Calculated properties

Within HSE06 on r²SCAN geometries, a Ga atom (bonded to 5 O; 3.63 Å from the defect) at an O vacancy holding one H (charge -1; as H on metal; the missing O was bonded to 1 In and 2 Ga; nearest metals In at 1.8 Å, Ga at 1.8 Å, Ga at 2.4 Å, Ga at 3.2 Å and Ga at 3.3 Å) in amorphous InGaZnO_x (In/Ga/Zn molar ratio 1/4/1) (remark: such values missed their lab check; a learned potential made the glass; metals trap two of the electrons, and in HSE06 such forms are almost never as stable as charge +1) is found to have a C_Q (e²qQ/h) of ⁷¹Ga of -16.7 MHz.
A Ga atom (bonded to 4 O; 3.61 Å from the defect) at interstitial H (charge -1; as a hydroxyl; nearest metals Ga at 2.4 Å, Ga at 2.5 Å, Ga at 2.6 Å, Ga at 2.8 Å and Zn at 3.0 Å) in amorphous Ga-Zn-O with Ga:Zn = 2:1 was studied in r2SCAN meta-GGA (remark: such values missed their lab check; a learned potential made the glass; metals trap two of the electrons; includes a lasting rearrangement of the glass), where its C_Q (e²qQ/h) of ⁷¹Ga equals -16.2 MHz and its asymmetry parameter of the nuclear quadrupole interaction equals 0.82.
Within HSE06 on r²SCAN geometries, a Ga atom (bonded to 4 O; 3.54 Å from the defect) at an O vacancy holding two H (charge +2; as one H on metal and a hydroxyl; the missing O was bonded to 2 In and 2 Ga; nearest metals Ga at 1.9 Å, Ga at 2.4 Å, In at 2.5 Å, In at 3.0 Å and In at 3.4 Å) in amorphous InGaZnO_x (In/Ga/Zn molar ratio 2/3/1) (remark: such values missed their lab check; a learned potential made the glass) is found to have a C_Q (e²qQ/h) of ⁷¹Ga of -23.0 MHz.
Within HSE06 on r²SCAN geometries, a Ga atom (bonded to 4 O; 3.36 Å from the defect) at interstitial H (charge -1; as H on metal; nearest metals Ga at 1.7 Å, Zn at 1.7 Å, Ga at 2.4 Å, In at 2.9 Å and In at 2.9 Å) in amorphous InGaZnO_x (In/Ga/Zn molar ratio 3/2/1) (remark: such values missed their lab check; a learned potential made the glass; usually not the lowest form at this charge) is found to have a C_Q (e²qQ/h) of ⁷¹Ga of 16.6 MHz.